Calculated properties

OH- and NH-covered beta-phase Si<sub>3</sub>N<sub>4</sub>(0001) (6.0 and 6.0 per nm², respectively), Cl atom (bonded to B; accepting 2 H bonds from O) of intact adsorbed BCl3, at a coverage of 0.67/nm² / r²SCAN+rVV10 (remark: the surface is metastable, as it has a lower form; a bond of the surface opens) / interatomic distance between bonded Cl and B atoms 1.99 angstrom / shortest H···acceptor distance among hydrogen bonds accepted from O 2.15 angstrom / height z (z = 0 at the top heavy atom of the adsorbate-free surface) 1.6 angstrom
clean (110) surface of molybdenum, band of the rock of CH2 bonded to C and three Mo (one mode per cell) at the reacting site after the step ZnEt2 → ZnEt* + Et*, simulation cell of 1.1 nm² / rev-vdW-DF2 (remark: such values missed their lab check in r2SCAN+rVV10; the product may have lower forms) / vibrational frequency in the harmonic approximation 626 cm-1
gaseous AcOEt, name: ethyl acetate / G0W0@ωB97X-D3(BJ)//ωB97X-D3(BJ) (remark: not checked against measurements) / ionisation energy of occupied level 14, counted from the highest, degenerate levels grouped 21.2 eV / ionisation energy of occupied level 15, counted from the highest, degenerate levels grouped 24.0 eV / ionisation energy of occupied level 16, counted from the highest, degenerate levels grouped 25.2 eV / ionisation energy of occupied level 17, counted from the highest, degenerate levels grouped 31.3 eV / ionisation energy of occupied level 18, counted from the highest, degenerate levels grouped 33.8 eV
amorphous TiSi2O6, reaction Si-O + H2O → Si-OH + H-O of one molecule with one Si-O bond, lowest found in a search over such bonds / rev-vdW-DF2 on r²SCAN+rVV10 geometries (remark: barely checked against measurements; a learned potential made the glass; probably about 0.2 eV too low, to judge by coupled cluster on molecules; the search is unsure in glasses with a metal; the attacked bond doesn't fully break) / transition state energy E<sub>TS</sub> (referenced to the free gas and pristine glass) -0.13 eV
(100) surface of Si<sub>0.5</sub>Ge<sub>0.5</sub> with each dimer capped by OH at silicon and H at germanium, the groups alternating sides along the row, surface Si atom (bonded to O and Si, and to 2 O of the adsorbate; 1.1 Å below the adsorbate-free surface's top heavy atom) beside reacted RuO4 (split into O2Ru (on Ge and Si), O (on Si) and O (on Ge and Si)), at a coverage of 0.82/nm² / HSE06 ΔSCF on r²SCAN+rVV10 geometries (remark: its lab check passed, but had no case like this; one random arrangement of the alloy; other products may be lower) / binding energy E<sub>b</sub> of the silicon 2p3/2 level with respect to the vacuum level of the surface without adsorbates (calibrated to one measured line) 105.71 eV / Si 2p3/2 CLS relative to the substrate component 1.98 eV
InP(110) surface carrying 24.5 adsorbed oxygen atoms per nm², with no adsorbates beforehand, cell area 1.47 nm² / RPBE//r²SCAN+rVV10 (remark: a rebuilt layer, which a real surface needn't reach; r2SCAN+rVV10 missed its lab check on level shifts) / change in vacuum level on surface modification, aligned to the potential in the slab interior 1.59 eV
amorphous gallium-zinc oxide (1:2 Ga:Zn), O atom (bonded to 1 Ga and 2 Zn; 3.30 Å from the defect) at an O vacancy (charge +2; the missing O was bonded to 4 Zn; nearest metals Zn at 2.2 Å, Zn at 2.6 Å, Zn at 2.8 Å, Ga at 3.1 Å and Zn at 3.3 Å) / HSE06 on r²SCAN geometries (remark: such values missed their lab check; a learned potential made the glass; includes a lasting rearrangement of the glass) / C_Q (e²qQ/h) of ¹⁷O 4.49 MHz
Pmc21 MgZnO<sub>2</sub> doped with 1.3×10^21 cm^-3 Mo on Zn sites (6.25% substitution), ordered alloy, periodic array of neutral dopants, at the undoped r2SCAN lattice, site symmetry 1, no spin-orbit coupling / LAK on r²SCAN geometries (remark: not checked against measurements; another form is close in energy, and other methods may prefer it; its carriers are neither clearly free nor bound) / VBM energy of the doped crystal relative to the pristine VBM, after alignment at the host cores -0.055 eV / spectral weight P<sub>Km</sub>(k) of the valence band edge state 90 % / proportion of the VBM wavefunction residing on Mo 0.2 % / energy of the minority-spin valence band edge relative to the majority-spin edge 0.015 eV
Langmuir–Hinshelwood step cyclo[CH<sub>2</sub>CH<sub>2</sub>CHCHCH<sub>2</sub>CHCHCH](a) + O(a) → cyclo[CCHCH<sub>2</sub>CH<sub>2</sub>CHCHCH<sub>2</sub>CH](a) + OH(a) over Pt(111) / harmonic transition-state theory on optB88-vdW//rev-vdW-DF2 (remark: the same calculation in rev-vdW-DF2 missed its lab check on barriers) / 200 °C forward rate constant per site at unit coverages, log10(k/s⁻¹) -2.7 / 300 °C forward rate constant per site at unit coverages, log10(k/s⁻¹) 0.0 / 400 °C forward rate constant per site at unit coverages, log10(k/s⁻¹) 2.0 / base-10 logarithm of the per-site reverse rate constant in s⁻¹ at 300 °C and unit coverages 0.7
gaseous CuCl(NH3), name: amminechlorocopper / binary-encounter-Bethe (BEB) theory on G0W0 levels//ωB97X-D3(BJ) (remark: not checked against measurements) / total electron-impact ionization cross section Q<sub>ion</sub>(10 eV) 0.217 Å² / total electron-impact ionization cross section Q<sub>ion</sub>(12 eV) 0.897 Å² / total electron-impact ionization cross section Q<sub>ion</sub>(15 eV) 2.01 Å² / total electron-impact ionization cross section Q<sub>ion</sub>(20 eV) 3.70 Å² / total electron-impact ionization cross section Q<sub>ion</sub>(30 eV) 6.45 Å² / total electron-impact ionization cross section Q<sub>ion</sub>(50 eV) 9.16 Å²
clean Ag(111) surface after uptake of 27.8 O atoms/nm², reaction H2O(g) → O(surface) + H2(g), cell area 0.86 nm² / r²SCAN+rVV10 (remark: this method missed its lab check; a rebuilt layer, which a real surface needn't reach; the slab may be too thin) / mean reaction energy between zero coverage and this coverage 2.07 eV
Mg3CdTe4 [P-43m], Sc on Mg's site, an ordered alloy, with the pure elements as reservoirs / r²SCAN+rVV10 with HSE06 band edges (remark: not checked against measurements) / formation energy (E<sub>F</sub> = E<sub>g</sub>/2) -0.32 eV / ground-state defect charge for E<sub>F</sub> − E<sub>V</sub> = E<sub>g</sub>/2 1 e
clean In<sub>0.5</sub>Ga<sub>0.5</sub>As(110), O atom (bonded to O, and to Ga and In of the surface) of intact adsorbed O2, at a coverage of 0.69/nm² / HSE06 ΔSCF on r²SCAN+rVV10 geometries (remark: its lab check passed, but had no case like this; the alloy is an ordered stand-in; a bond of the surface opens; less sure, as electrons probably drifted into a level that the hole pulls down) / binding energy E<sub>b</sub> of the oxygen 1s level with respect to the vacuum level of the surface without adsorbates (calibrated to one measured line) 536.30 eV
ZrO<sub>2</sub>:(Nb,N) in the polar Pca2₁ phase, 6.25% cation-site Nb and 3.12% anion-site N, zero stress, single Zr<sub>30</sub>Nb<sub>2</sub>O<sub>62</sub>N<sub>2</sub> SQS, homogeneous polarization switching via Pbcm, O ions crossing the cation planes / r²SCAN+rVV10 / average volume per cation in the transition-state structure 33.03 Å3 / calculated E<sub>gap</sub> (at the transition state) 3.61 eV
near-interface C_N in the pseudomorphic Al<sub>0.25</sub>Ga<sub>0.75</sub>N/GaN(0001) heterostructure, 3.6 Å into the Al0.25Ga0.75N from interface 1, the Ga face, (0001), of GaN against Al0.25Ga0.75N / HISS (remark: one site in one model; shallow levels aren't counted) / preferred charge state in the p-type limit (Fermi level at the GaN VBM) 1 e / stable charge q at the GaN conduction-band edge Fermi level position -1 e
monoclinic ZrO<sub>2</sub>, In atom occupying a Zr lattice site, charge +1, spin 1, about C1 symmetry, nucleus: Zr with 7 O at 2.08 to 2.21 Å, 3.75 Å from the atom with the most spin / DD-PBE0 on HSE06 geometries (remark: a lower, rearranged state exists; the isotropic part is numerically unsure by about 3 MHz; the isotropic part lacks core polarization) / a<sub>iso</sub>(⁹¹Zr) 6.33 MHz
amorphous indium-gallium oxide (1:1 In:Ga), O atom (neighbours Ga at 1.90 Å (which has 4 O), Ga at 1.94 Å (4 O), Ga at 2.03 Å (6 O), In at 2.38 Å (6 O); 3.9 Å from the defect) at an O vacancy (charge +2; the missing O was bonded to 3 Ga; nearest metals Ga at 2.2 Å, Ga at 2.2 Å, Ga at 2.8 Å, Ga at 2.9 Å and Ga at 3.5 Å) / LAK on r²SCAN geometries (remark: such values missed their lab check; a learned potential made the glass) / C_Q (e²qQ/h) of ¹⁷O 3.15 MHz / quadrupolar asymmetry parameter η<sub>Q</sub> 0.52
amorphous InGaZnO4 of low density (5.24 g/cm³), O atom (bonded to 2 In and 2 Zn; 3.17 Å from the defect) at an O vacancy with one H 2.1 Å away (charge -1; as H on metal; the missing O was bonded to 2 Ga and 1 Zn; the metals nearest to the vacant site are Ga at 1.4 Å, Ga at 1.4 Å, Zn at 1.9 Å, Ga at 3.8 Å and In at 3.8 Å) / r2SCAN meta-GGA (remark: not checked against measurements; a learned potential made the glass; metals trap two of the electrons, and in HSE06 such forms are almost never as stable as charge +1; without the cell's charged background, about 0.2 eV higher per unit of positive charge; with the core hole its sign may differ) / ΔE<sub>B</sub>(O 1s, initial state) with respect to the pristine-film O average -0.08 eV / O 1s binding energy shift without final-state effects, relative to the same atom in the absence of the defect -0.08 eV
substitutional fluorine impurity (F_O) in amorphous In-Ga-Zn-O of composition In:Ga:Zn = 2:1:1, in place of an O atom that was bonded to four In atoms at 2.10, 2.17, 2.19 and 2.38 Å / HSE06 (relaxed in HSE06) (remark: a learned potential made the glass; not checked against measurements; one site in one model) / Fermi level, counted upwards from the conduction band minimum, at which the ion takes two electrons and parts into a neutral O vacancy and a distant ion (charge +1) 0.53 eV
rutile TiO2 [P42/mnm], Cr on Ti's site, charge 0, spin 1, about C2 symmetry, nucleus: Ti with 6 O at 1.85 to 2.09 Å, 3.55 Å from the atom with the most spin, mean of 2 alike / r²SCAN on HSE06 geometries (remark: not checked against measurements) / e²qQ/h of ⁴⁷Ti -21.9 MHz
(110) face of bare tantalum, ordered monolayer of the carboxylic acid C19H38O2 (R-COOH → RCOO* + ½ H2, R = octadecyl), packing density 3.72 molecules/nm², 2 per supercell / optB88-vdW on rev-vdW-DF2 geometries (remark: this kind of calculation missed its lab check; such changes were mostly too negative; noisy by about 0.05 eV; a carboxylate has bent over, and binds through its carbon too) / change in work function after coating (Δφ) -1.26 eV
AlAs (space group F-43m) doped with 3.4×10²⁰ cm⁻³ Si occupying 1.56% of the As sublattice, regularly spaced neutral dopants, constrained to the pristine r2SCAN cell, no SO coupling / TASK on r²SCAN geometries (remark: not checked against measurements; its carriers are neither clearly free nor bound; the valence band edge is ill-defined) / energy shift upon doping of the lowest component of the split valence band maximum -0.196 eV / share of the valence-band-edge spectral weight in the lowest split level 28 % / energy of the second-lowest VBM-derived level in the doped crystal relative to the undoped VBM 0.145 eV / spectral weight of the second-lowest VBM-derived level 71 %
periclase (MgO), Cu atom occupying a Mg lattice site, charge-neutral, 1 unpaired spin / HSE06 (partly with r²SCAN force constants) + T-matrix and Boltzmann transport (remark: the same calculation in r2SCAN missed its lab check; leaves out scattering by the defect's spin or reorientation; from a small supercell, whose images affect the defect strongly) / n<sub>defect</sub> for a 10% reduction in κ<sub>L</sub> at 300 K 2.9e+19 cm^-3 / n<sub>defect</sub> for a 50% reduction in κ<sub>L</sub> at 300 K 5e+20 cm^-3
gaseous Pd(MeCp)(allyl), name: (allyl)(methylcyclopentadienyl)palladium / G0W0@ωB97X-D3(BJ)//ωB97X-D3(BJ) (remark: not checked against measurements) / ionisation energy of occupied level 13, counted from the highest, degenerate levels grouped 13.4 eV / ionisation energy of occupied level 14, counted from the highest, degenerate levels grouped 13.9 eV / ionisation energy of occupied level 15, counted from the highest, degenerate levels grouped 14.4 eV / ionisation energy of occupied level 16, counted from the highest, degenerate levels grouped 14.8 eV / ionisation energy of occupied level 17, counted from the highest, degenerate levels grouped 16.4 eV / ionisation energy of occupied level 18, counted from the highest, degenerate levels grouped 17.3 eV
diamond cubic Si [Fd-3m], substitutional As neighboring a Si self-interstitial, net magnetization 0 μB (q = +1), 1 μB (q = 0) / r2SCAN meta-GGA (remark: it has rearranged away from the named sites; one vibration describes it poorly; such values missed their lab check) / Huang–Rhys factor on the q = +1 potential energy surface, starting from the q = 0 structure 19 / effective vibrational energy ħΩ of the charge +1 state along the +1/0 configuration coordinate 13 meV / Huang–Rhys factor on the q = 0 potential energy surface, starting from the q = +1 structure 22 / effective vibrational energy ħΩ of the charge 0 state along the +1/0 configuration coordinate 13 meV / free-to-bound emission linewidth at 0 K (electron capture in charge state +1) 0.07 eV
amorphous In-Ga-Zn-O (In:Ga:Zn = 3:1:2), O atom (bonded to 1 In, 1 Ga and 2 Zn; 2.89 Å from the defect) at an O vacancy (charge +2; the missing O was bonded to 1 In, 2 Ga and 1 Zn; nearest metals Zn at 2.2 Å, Ga at 2.3 Å, Ga at 2.4 Å, In at 2.5 Å and Zn at 3.4 Å) / r2SCAN meta-GGA (remark: not checked against measurements; a learned potential made the glass; without the cell's charged background, about 0.2 eV higher per unit of positive charge; with the core hole its sign may differ) / ΔE<sub>B</sub>(O 1s, initial state) with respect to the pristine-film O average -0.08 eV / O 1s binding energy shift without final-state effects, relative to the same atom in the absence of the defect 0.12 eV
gaseous PtMe3(NH2), name: amidotrimethylplatinum / binary-encounter-Bethe (BEB) theory on Hartree-Fock orbitals with an ωB97M-V threshold (remark: not checked against measurements) / total electron-impact ionization cross section Q<sub>ion</sub>(70 eV) 17.6 Å² / total electron-impact ionization cross section Q<sub>ion</sub>(100 eV) 17.3 Å² / total electron-impact ionization cross section Q<sub>ion</sub>(200 eV) 13.9 Å² / total electron-impact ionization cross section Q<sub>ion</sub>(500 eV) 8.22 Å² / total electron-impact ionization cross section Q<sub>ion</sub>(1000 eV) 5.00 Å²
Co diffusion along the (11-22)[1-100] symmetric tilt grain boundary in hcp Ru / RPBE (remark: the same calculation in r2SCAN missed its lab check) / activation energy Q for diffusion parallel to [1-100], incl. any defect formation 3.95 eV / activation energy Q for diffusion parallel to [11-2-3], incl. any defect formation 3.32 eV / activation energy difference relative to bulk diffusion, along the easiest direction -1.26 eV / activation enthalpy of s·δ·D<sub>gb</sub> relative to volume diffusion, lowest-energy direction -1.36 eV
HfZrO<sub>4</sub> [P-1], Co atom occupying a Zr lattice site, atomically ordered alloy / r2SCAN meta-GGA (remark: this charge state isn't settled) / cobalt Bader net charge at a total defect charge of 0 1.67 e
PtAl2 [Fm-3m], dissolved Au, rich limits set by the pure elements or spontaneous vacancies, ignoring other compounds / r2SCAN meta-GGA (remark: this method missed its lab check; this route is in doubt) / equilibrium activation energy Q for diffusion via Al vacancies in the Pt-rich limit, measured from its lowest-energy site 1.88 eV / Al-rich equilibrium activation enthalpy of diffusion via V_Al, with its most stable site as the zero of energy 6.30 eV
Si-rich a-SiN:H with 13 at.% H (Si<sub>52</sub>N<sub>56</sub>H<sub>16</sub> model), reaction Si-N + HCl → Si-Cl + H-N of one molecule with one Si-N bond, one site selected for a low TS, d(Si–N) = 1.76 Å, neighbors: 3 N + 1 Si (attacked Si), 3 Si (leaving N), ∠Si–N–Si = 106°, 117° from this bond / r²SCAN+rVV10 (remark: the glass is a bond-switching model; the attacked bond doesn't fully break) / ZPE correction to the reaction energy (from the gas-phase molecule and pristine glass) 0.17 eV
wurtzite GaN [P63mc], Mg on Ga's site next to a vacancy of Ga, net spin 3 μB at charge -1 and 2 μB at charge -2 / r2SCAN meta-GGA (remark: the spin is unsure; the pair isn't bound at some charges; such values missed their lab check) / E(q = -1, R<sub>eq</sub> of q = -2) − E(q = -1, R<sub>eq</sub> of q = -1) 0.36 eV / Huang–Rhys factor on the q = -1 potential energy surface, starting from the q = -2 structure 8.3 / effective vibrational energy ħΩ of the charge -1 state along the -1/-2 configuration coordinate 33 meV / E(q = -2, R<sub>eq</sub> of q = -1) − E(q = -2, R<sub>eq</sub> of q = -2) 0.38 eV / Huang–Rhys factor on the q = -2 potential energy surface, starting from the q = -1 structure 8.2 / effective vibrational energy ħΩ of the charge -2 state along the -1/-2 configuration coordinate 36 meV